Simulation summary

With DFT (r2SCAN), we obtain for Al on Ga's site next to Al on Zn's site in InGaZnO4 in P2/m (Ga and Zn ordered in rows, charge +1) a QTAIM charge of a single O atom 0.8 Å away from the defect centre of -1.57 e, an average Bader charge of 2 O atoms 2.4 Å from the defect center of -1.44 e, an average Bader charge of 2 O atoms 2.5 Å from the defect center of -1.42 e, a QTAIM charge of a single O atom 2.6 Å away from the defect centre of -1.36 e, a QTAIM charge of a single O atom 2.7 Å away from the defect centre of -1.34 e and an average Bader charge of 2 Ga atoms 2.8 Å from the defect center of 1.92 e.
Calculations on a free-standing 1.07 nm thick (0001) film of Ru in P63/mmc (5 atomic layers, with 7.9 O atoms/nm² adsorbed in an ordered layer on the top face, 300 K, current along [1-100]) with PBEsol on rescaled r2SCAN geometries (remark: not checked against measurements) yield a ballistic conductance normalised to width of 18.7 G₀/nm, a ballistic conductance normalised to cross-sectional area of 1.37 ×10¹⁵ S/m², a ballistic conductance per unit area relative to bulk of 0.963, a relative conductivity σ/σ_bulk (constant-τ approximation, same τ for both) of 0.673 and a ballistic conductance relative to the clean film along the same crystal direction of 0.766.